Computed values

- Li2TeO3 [C2/c], scheme: MBD-FI, parts: layers: HSE06 without dispersion (on r2SCAN+D4's structures) exfoliation energy in HSE06 without a dispersion term -1.6 meV/Å²
- orthorhombic yttrium molybdate [Pbcn, orthorhombic]: r2SCAN+U shear modulus 16 GPa, Young's modulus 42 GPa
- Ag2CaLi3 [C2/m, monoclinic]: r²SCAN shear modulus 12 GPa, Young's modulus 32 GPa
- P2Ru3 [P-3, trigonal]: r²SCAN formation energy -0.56 eV/atom
- NSn3Zr5 [P6_3/mcm, hexagonal]: r²SCAN formation energy -0.95 eV/atom
- C14 Os2Pr: r²SCAN density 15.21 g/cm³, energy above competing phases 9 meV/atom, states at Fermi level 0.97 per eV per atom
- BaGeHgTe4 [Ama2, orthorhombic], (110)-oriented surface: r2SCAN+rVV10 ionization potential 5.37 eV
- YCo(CN)6 (yttrium hexacyanocobaltate(III)) [P6_3/mmc, hexagonal], (10-10)-oriented surface, without spin polarization: LDA ionization potential 7.26 eV
- BiCa2MnO6 [Cmc2_1, orthorhombic]: r²SCAN shear modulus 33 GPa, Young's modulus 85 GPa
- GeTe2 [P-3m1]: r2SCAN+rVV10 density 6.69 g/cm³, energy above competing phases 98 meV/atom, cohesive energy 2.97 eV/atom, states at Fermi level 0.50 per eV per atom
- Cs2Mo3O10 [C2/c]: r²SCAN bulk modulus 21 GPa
- B4Ta3Ti [Pmm2, orthorhombic], (001)-oriented surface: PET-MAD, on structures that it relaxed and DFT didn't (remark: on the Ti side of (001), with the saddle 0.75 eV below the gas) barrier to splitting gaseous H2O by a learned potential, which relaxed the structures 0.00 eV
- Cu2Te3 [C2/m, monoclinic], (112)-oriented surface: optB86b-vdW surface energy 0.44 J/m2
- Ba2SnTe3 [P-3m1]: HSE computed band gap 1.91 eV
- Ga3MnNi4 [P4/mmm, tetragonal]: r²SCAN spin polarisation of the current, negative for the minority spin 0.00 %, lowest plasma frequency of any direction 2.88 eV, highest plasma frequency of any direction 5.20 eV, resistivity times mean free path 10.9 10⁻¹⁶ Ω m², resistivity times mean free path, along the best axis 8.5 10⁻¹⁶ Ω m², resistivity times mean free path, along the worst axis 25.2 10⁻¹⁶ Ω m²
- RhTa [P4/mmm, tetragonal]: GGA-PBEsol bulk modulus 263 GPa